{"compound": "[Hg(C₃H₃O₄)(H₂O)₄]⁺ dissolved in water", "system": "distorted trigonal bipyramidal, singlet, ligand bound by 1 carboxyl O, protonated at carboxyl O; ligand, in any protonation state: malonate", "method": "ωB97M-V/SMD//B3LYP-D4 with no outer waters", "IAO net charge q(Hg) [e]": 1.48, "intrinsic atomic orbital charge on the malonate ligand [e]": -0.73, "mean q_IAO per H₂O ligand [e]": 0.06, "q_IAO(most positive H) [e]": 0.437}